We ran DD-PBE0 on chlorine interstitial (Cl_i) in a-In-Ga-Zn-O with In:Ga:Zn = 1:4:1 (at a site where it rests at charge -1 as a chloride ion, with Cl bonded to Ga at 2.40 Å, In at 2.63 Å, In at 2.91 Å, Fermi level at the conduction band minimum, against ½Cl2) (remark: a learned potential made the glass; not checked against measurements; one site in one model) and found that its formation energy at charge -1 is -1.39 eV.

When a vacant Al site in Al<sub>2</sub>Sc (Fd-3m) is calculated with PBEsol + defect scattering theory (remark: not checked against measurements), the specific residual resistivity (dilute limit) is 24.8 μΩ cm per at.%.

When a Co substitutional on Si in NiSi (nickel monosilicide) (Pnma) is calculated with PBEsol, the Co defect site moment along the supercell's total magnetic moment is 1.53 μ_B.

When fluorine incorporated in place of oxygen in an amorphous In-Zn-O network (In-to-Zn ratio of 1 to 2) (at an O site originally bonded to Zn at 1.88 Å, Zn at 1.92 Å, Zn at 1.94 Å, Zn at 2.12 Å, Fermi level at the conduction band minimum, against ½F2 and ½O2) is calculated with r²SCAN (remark: a learned potential made the glass; not checked against measurements; one site in one model; in a larger cell the conduction band may take its electrons), the formation energy at charge -1 is 1.24 eV.

When (Li, Ga)-codoped w-ZnO with Li on 25% and Ga on 25% of cation sites (stress-free, one quasi-random Zn24Li12Ga12O48 cell, single domain) is calculated with HSE06 (remark: not checked against measurements), the piezoelectric modulus e<sub>33</sub> is 1.13 C/m², the piezoelectric modulus e<sub>31</sub> is -0.43 C/m², the piezoelectric modulus e<sub>15</sub> is -0.41 C/m² and the substrate-clamped piezoelectric coefficient (e<sub>31</sub>,f) is -0.89 C/m².

We ran LAK on r2SCAN geometries on an O atom (neighbours Ga at 1.88 Å (which has 4 O), Ga at 2.09 Å (3 O), Zn at 2.12 Å (5 O), In at 2.16 Å (4 O); 2.49 Å from the defect) at an O vacancy (charge +1; the missing O was bonded to 1 In and 2 Ga; nearest metals Ga at 1.7 Å, In at 2.1 Å, Ga at 2.3 Å, Ga at 3.2 Å and Ga at 3.7 Å) in amorphous In-Ga-Zn-O (In:Ga:Zn = 2:3:1) (remark: a learned potential made the glass; this form is never the stable one in HSE06) and found that its site-projected s spin magnetisation (PAW sphere) is 0.007 electrons and its p-projected spin density integrated over the atomic PAW sphere is 0.042 electrons.

When a Sr substitutional on Zr in tetragonal zirconia is calculated with r²SCAN, the nearest-neighbor Sr-O distance (charge state 0) is 2.35 Å and the Δr(Sr) from the lattice site, q = 0 is 0.09 Å.

When NCO⁻ formation from gaseous Ga(NCO)<sub>3</sub> by electron-induced ion-pair dissociation, leaving Ga(NCO)<sub>2</sub>⁺ is calculated with B2GP-PLYP-D3(BJ)//ωB97X-D3(BJ) (remark: not checked against measurements), the E<sub>th</sub> (thermochemical, 0 K) is 8.75 eV.

We ran r2SCAN+rVV10 on a 6-atom Ti cluster on Ir(111) (unreacted with the surface) (remark: this method missed its lab check; a larger cell may hold a lower, longer shape) and found that its energy of the heaped or upright form less the flat-lying form is 2.19 eV.

We ran HSE06 on the vacancy–B complex (Va<sub>Si</sub>–B<sub>Si</sub>) in silicon-I (in the lowest form on its migration path) (remark: a rival form or path lies close; the same calculation in r2SCAN missed its lab check) and found that its lowest eigenvalue of the elastic dipole tensor in charge state 0 (positive for lattice expansion) is -26.3 eV, its median of the three elastic dipole tensor eigenvalues for the defect with charge 0 (positive when the crystal tends to expand) is -10.2 eV and its highest principal component of the elastic dipole tensor, P<sub>max</sub> (charge state 0, positive for expansion of the host) is -5.1 eV.

We ran rev-vdW-DF2 on Rh(CH<sub>2</sub>CHCH)* → Rh* + CH<sub>2</sub>CHCH* on the Rh(211) surface (remark: this method puts whole depositions too far uphill) and found that its ΔE<sub>r</sub> (each adsorbed species calculated separately) is 0.17 eV.

We ran transition-state theory on optB88-vdW//r2SCAN+rVV10 on the reaction [S]* + Mo(CO)6 → [S]Mo(CO)5* + CO at a full inhibitor layer of benzenethiol (bound by PhSH → C6H5* + S* + ½ H2; 2.0 per nm²) on clean (110) surface of molybdenum (1.54 nm² cell, gas at 10 Pa) (remark: not checked against measurements; an unconfirmed saddle; with estimated vibrations) and found that its activation energy of the reaction from the adsorbed state, from the local Arrhenius slope at 250 °C is 0.50 eV, its lg(k/s⁻¹) for the reaction starting from the adsorbed state, 250 °C is 4.2, its common logarithm of the rate coefficient for the reverse process (per second) at 250 °C is -0.1 and its log10 of the reaction probability per surface collision at 250 °C is -7.7.

We ran DD-PBE0 + transition-state theory with r2SCAN prefactors on H interstitial in amorphous Ga-Zn-O (Ga:Zn = 2:1) (168-atom sample no. 5) (remark: a learned potential made the glass; the activation energy is too high, to judge by measurements) and found that its E<sub>a</sub> from an Arrhenius fit of the defect diffusivity over 100–400 °C, charge state +1 is 1.07 eV and its log D<sub>0</sub> (base 10, D<sub>0</sub> in cm²/s) from the Arrhenius relation D = D<sub>0</sub> exp(-E<sub>a</sub>/kT), q = +1, 100 to 400 °C is -2.4.

We ran r2SCAN+rVV10 on a free-standing (100) film of 6 cation layers cut from antipolar orthorhombic (Pbca) Hf0.5Zr0.5O2 (indexed on a 10.0 × 5.2 × 5.1 Å cell, Hf and Zr in alternate planes, bare) (remark: not checked against measurements; the k-mesh can miss a band edge) and found that its mean electron affinity χ of the two faces, referenced to the bulk conduction band minimum is 3.36 eV.

We ran ωB97M-V//ωB97X-D3(BJ) on the dissociation of WHF⁻ into WF and H⁻ in the gas phase (remark: not checked against measurements; a ground state's spin is unsure) and found that its ΔE of dissociation at 0 K is 3.62 eV.

We ran LDA on r2SCAN+rVV10 geometries on La in place of Hf at the 180° domain wall on (010) in polar orthorhombic (Pca21) HfO2 (with the tetragonal pattern reversed and the polar layers in register, which is locally Pbca, charge -1, defect at (0, 0, 0) of the non-polar parent's cell, one defect per 53 Å² of wall, wall moving with oxygen crossing the cation plane) (remark: not checked against measurements) and found that its intrinsic domain-wall motion barrier (no defect) for the same wall area is 0.840 eV.

We ran r2SCAN on HSE06 geometries on a C substitutional on Si in beta-silicon nitride (charge -1, spin 1/2, about C1 symmetry, nucleus: Si with 4 N at 1.72 to 1.79 Å, 3.0 Å from the atom with the most spin) (remark: this charge is never the stable one) and found that its ∫(ρ↑ − ρ↓) dV over the atom's Voronoi cell is 0.025 electrons.

We ran PBE0-D3(BJ)/SMD//B3LYP-D4 on the cleavage of the Ge–Si bond by aqueous OH⁻ in the Ge(SiH<sub>3</sub>)(OH)<sub>2</sub>-SiH<sub>3</sub> cluster model of SiGe (3 further explicit waters, etchant at 1 mol/L, associative path) (remark: this method missed its lab check) and found that its G<sub>rel</sub> of the product complex (25 °C, reference: infinitely separated reactants) is -9.4 kJ/mol.

When a Ga atom (bonded to 5 O; 3.55 Å from the defect) at an O vacancy holding two H (charge +2; as one H on metal and a hydroxyl; the missing O was bonded to 2 In and 1 Ga; nearest metals Ga at 1.8 Å, In at 2.4 Å, Zn at 2.9 Å, In at 3.0 Å and In at 3.7 Å) in InGaZnO<sub>4</sub> quenched into the amorphous state at 270 K ps⁻¹ is calculated with r²SCAN (remark: such values missed their lab check; a learned potential made the glass), the nuclear quadrupole coupling constant C_Q of ⁷¹Ga is 7.1 MHz and the asymmetry parameter of the nuclear quadrupole interaction is 0.62.

When an Ru(0001)/a-TiO/Ru(0001) sandwich with a roughly 7 Å melt-quenched TiO layer between hcp Ru electrodes (mean of 3 small samples, listed from the bottom up, close-packed rows parallel) is calculated with r²SCAN (remark: this method missed its lab check; a learned potential made the glass), the rigid W<sub>sep</sub> at the weakest rigid cut is 3.29 J m⁻² and the relaxed work of separation at the weakest unrelaxed cut is 1.78 J m⁻².

When boron-doped Al<sub>0.67</sub>Sc<sub>0.33</sub>N, hexagonal BN-like polymorph with planarity enforced, 16.7% cation-site doping (stress-free, one quasi-random Al24Sc16B8N48 cell) is calculated with LDA (remark: not checked against measurements), the relative energy (wurtzite phase = 0) is 167.7 meV per formula unit.

We ran PBE0-D3(BJ) on the gas-phase reaction InMe2(O2CH) → InMe2 + O2CH (remark: not checked against measurements) and found that its DH_298 (bond dissociation enthalpy) is 428.2 kJ/mol and its ΔS of reaction at T = 298 K and p = 1 bar is 181 J/(mol K).

When the aqueous conversion of [Ta(C3H6NO3)(OH)4] (octahedral, singlet, ligand bound by 1 alcohol O and 1 carboxyl O, protonated at amine N) to [Ta(C3H5NO3)(OH)3(H2O)] (pentagonal bipyramidal, singlet, ligand bound by 1 alcohol O, 1 amine N and 1 carboxyl O) (balanced by liquid water; ligand, in any protonation state: L-serinate) is calculated with ωB97M-V/SMD//B3LYP-D4 with no outer waters (remark: not checked against measurements), the standard free energy change ΔG° at 25 °C is 12.0 kJ/mol.

When a Cu substitutional on Al in RuAl (ruthenium aluminide) (Pm-3m) is calculated with optB86b-vdW on r2SCAN geometries (remark: not checked against measurements), the Cu impurity formation energy, referenced to bulk Cu and bulk Al is 2.24 eV.

We ran detailed balance with unit sticking on optB88-vdW//rev-vdW-DF2 on Ta(N(CH<sub>3</sub>)<sub>2</sub>)5/Al<sub>3</sub>Ta(110) (Al-terminated) (remark: the same calculation in rev-vdW-DF2 missed its lab check on binding energies) and found that its log10(k<sub>des</sub>/s⁻¹) at 200 °C is 7.7, its log10(k<sub>des</sub>/s⁻¹) at 300 °C is 9.5 and its log10(k<sub>des</sub>/s⁻¹) at 400 °C is 10.8.

When electron attachment to an isolated Zn(SiH<sub>3</sub>)<sub>2</sub> molecule with dissociation into neutral Zn(SiH<sub>3</sub>) and the SiH<sub>3</sub>⁻ anion is calculated with B2GP-PLYP-D3(BJ)//ωB97X-D3(BJ) (remark: not checked against measurements), the E<sub>th</sub> (thermochemical, 0 K) is 1.54 eV.

When the gas-phase oxygen transfer Ru(C2H5)Cp(CO) + N2O → RuO(C2H5)Cp(CO) + N2 is calculated with transition-state theory with Eckart tunneling on ωB97M-V//ωB97X-D3(BJ) (remark: this method missed its lab check on rates; needs a change of spin, so may be far slower), the log₁₀ k<sub>∞</sub> at 100 °C (singlet PES, k<sub>∞</sub> in cm³ molec⁻¹ s⁻¹) is -31.3, the log₁₀ k<sub>∞</sub> at 200 °C (singlet PES, k<sub>∞</sub> in cm³ molec⁻¹ s⁻¹) is -27.5, the log₁₀ k<sub>∞</sub> at 300 °C (singlet PES, k<sub>∞</sub> in cm³ molec⁻¹ s⁻¹) is -25.0 and the log₁₀ k<sub>∞</sub> at 400 °C (singlet PES, k<sub>∞</sub> in cm³ molec⁻¹ s⁻¹) is -23.2.

When adsorbed O* on the (111) facet of Ni (nickel) (Fm-3m) (unreconstructed, with the A step (close-packed, with a square microfacet), on the vicinal (557) surface with terraces 12.0 Å wide, one O per 7.3 Å of step, with O at the step, bonded to 2 Ni of the step's edge and 2 Ni of the step's foot) is calculated with PBEsol, the atomic magnetic moment of oxygen is 0.1 μ_B.

When the gas-phase reaction ZrCl3(NEt2) → ZrHCl3 + EtN=CHMe is calculated with transition-state theory on PBE0-D3(BJ) (remark: not checked against measurements; the saddle lies below the separated products), the log10 of the high-pressure-limit rate constant in s⁻¹ at 200 °C is -6.2, the log10 of the high-pressure-limit rate constant in s⁻¹ at 300 °C is -2.8 and the log10 of the high-pressure-limit rate constant in s⁻¹ at 400 °C is -0.3.

When an In atom (neighbours O at 2.07, 2.10, 2.13, 2.19, 2.20 and 2.30 Å; nearest metal In at 3.17 Å; 2.67 Å from the defect) at interstitial H (charge 0; as H on metal; nearest metals Ga at 1.9 Å, Ga at 2.5 Å, In at 2.7 Å, Ga at 2.7 Å and In at 2.7 Å) in amorphous In-Ga oxide (In:Ga = 1:1) is calculated with HSE06 on r2SCAN geometries (remark: a learned potential made the glass; this method's Ga and In couplings were 30 to 70% too small in two measured radicals; the isotropic part lacks core polarization; this form is never the stable one in HSE06), the isotropic hyperfine constant A<sub>iso</sub> of ¹¹⁵In is -54.1 MHz, the smallest-magnitude principal value of the ¹¹⁵In hyperfine tensor is -53.4 MHz, the principal value of A(¹¹⁵In) with the second-largest magnitude is -54.2 MHz and the ¹¹⁵In HFCC (largest-magnitude principal component) is -54.8 MHz.

We ran r2SCAN-D4/SMD//B3LYP-D4 on the aqueous cleavage of the Si-N bond of Si(OH)-NH at a corner of the cage Si4(NH)6, whose other corners bear H (a cluster model of silicon nitride) by H3PO4 (3 further explicit waters, etchant at 1 mol/L, associative path) (remark: this method missed its lab check) and found that its ΔG<sub>RC</sub> relative to isolated reactants (T = 25 °C) is -26.8 kJ/mol, its free energy of the Si–O bond-forming transition state TS1 relative to the isolated reactants at 25 °C is -10.7 kJ/mol, its Gibbs energy of the addition intermediate at 25 °C measured from the isolated reactants is -34.6 kJ/mol, its G(TS2) − G(separated reactants) for the Si–N bond-breaking step at 25 °C is -23.5 kJ/mol and its G<sub>rel</sub> of the product complex (25 °C, reference: infinitely separated reactants) is -136.0 kJ/mol.

We ran r2SCAN-D4//rev-vdW-DF2 on gaseous Cl5Sb in the saturated vapor over solid Sb2Cl10 (SMILES [Cl][Sb-]1([Cl])([Cl])([Cl])[Cl+][Sb-]([Cl])([Cl])([Cl])([Cl])[Cl+]1) (molecular crystal, space group P21/c, 4 formula units per primitive cell) (remark: the same calculation in rev-vdW-DF2 missed its lab check on differences between like compounds; melting and decomposition are ignored) and found that its mol. frac. at temp. where VP is 1 Torr is 1.